With r²SCAN+rVV10, we obtain for Tl3LaTb2Se6 in #12 a shortest Tb–Se distance of 2.88 angstrom, a shortest La–Se distance of 2.99 angstrom and a shortest Tl–Se distance of 3.25 angstrom. With r2SCAN meta-GGA, we obtain for BaMg2Hf2O7 in I4/mmm an avg. Bader vol. (Ba) of 22.5 Å³, an avg. Bader vol. (Mg) of 4.7 Å³, an avg. Bader vol. (Hf) of 9.7 Å³ and an avg. Bader vol. (O) of 14.4 Å³. With r2SCAN meta-GGA, we obtain for Ba2Pd6PtSi in #12 a mean atoms-in-molecules (AIM) charge on Ba of 1.33 e, a mean atoms-in-molecules (AIM) charge on Pd of -0.47 e, a mean atoms-in-molecules (AIM) charge on Pt of -0.76 e and a mean atoms-in-molecules (AIM) charge on Si of 0.91 e. Calculations on Ba3Zn4Sn2 in #12 with r2SCAN meta-GGA yield a ρλ product along the least favorable axis of 77.4 ×10⁻¹⁶ Ω m² and a transport spin polarization P_t of -4 %. Calculations on ScMg4Pd5 in P4/mmm with r2SCAN meta-GGA yield a free-carrier plasma frequency of 5.69 eV, a root mean square (RMS) electron velocity on the Fermi surface of 6.82 ×10⁵ m/s, an electrical resistivity times electron MFP of 11.6 ×10⁻¹⁶ Ω m², a lowest plasma frequency ω_p of 4.96 eV, a maximum Drude plasma frequency of 6.03 eV and a ρ_0λ along the best axis of 11.2 ×10⁻¹⁶ Ω m². Calculations on FeAl6Ge2 in #189 with r2SCAN meta-GGA yield an EFG tensor eigenvalue V_zz for Fe of 7.87 ×10²¹ V/m², a (V_xx − V_yy)/V_zz at the Fe site of 0.03, an EFG tensor eigenvalue V_zz for Ge of 3.53 ×10²¹ V/m², a (V_xx − V_yy)/V_zz at the Ge site of 0.04, an abs(C_Q) for Ge of 16.7 MHz and a Ge NQR frequency ν_NQR (highest line) of 2.79 MHz. With r²SCAN+rVV10, we obtain for C2H8N4O6Zn in P-1 an average electron effective mass of 13.00 m₀. Calculations on FeRu4Ga3 in #139 with r2SCAN meta-GGA yield a free-carrier plasma frequency of 3.59 eV, a root mean square (RMS) electron velocity on the Fermi surface of 3.11 ×10⁵ m/s, an electrical resistivity times electron MFP of 13.4 ×10⁻¹⁶ Ω m², a lowest plasma frequency ω_p of 3.40 eV, a maximum Drude plasma frequency of 3.68 eV and a ρ_0λ along the best axis of 12.6 ×10⁻¹⁶ Ω m². Calculations on La2SiCl2 in #166 with r²SCAN+rVV10 yield an atomic volume of 30.5 Å³/atom. With r2SCAN meta-GGA, we obtain for Y3Ag4Ga2 in #12 a G of 34.2 GPa, a Young's modulus of elasticity of 89.5 GPa, a negative ratio of transverse to axial strain of 0.31, a crystal density of 7.20 g cm⁻³, a bulk modulus −V(∂P/∂V) of 73.7 GPa and an elastic anisotropy (universal index) of 0.27. Calculations on RhPdZn2 in #123 with r2SCAN meta-GGA yield a shortest Rh–Zn distance of 2.57 angstrom and a shortest Pd–Zn distance of 2.63 angstrom. With r2SCAN meta-GGA, we obtain for Sr6GaAl2 in #71 a net magnetization of 0.049 T and a degree of spin polarisation at the Fermi energy of 18 %. With r2SCAN meta-GGA, we obtain for Na2CaCdAs2 in #26 an E(VB) − E(VB−1) of 0.05 eV. With r²SCAN+rVV10, we obtain for Sr3O2Cl2 in C2/m an atomic volume of 24.2 Å³/atom. Calculations on K2SrP2O6 in #12 with r²SCAN shifted to the HSE06 gap yield a static refractive index n(0) of 1.62, an ε_inf of 2.63, a 589 nm refractive index of 1.64, an optical anisotropy Δn in the long-wavelength limit of 0.004, a birefringence at 589 nm of 0.004 and a constringence of 60. Calculations on CuMn2O5 in #9 with r²SCAN+U yield a bulk modulus K of 189 GPa.